BEEF-vdW run on SnCaGeP2 (space group R3m, No. 160) (remark: doubtful) finished: refractive index at 589 nm = 4.417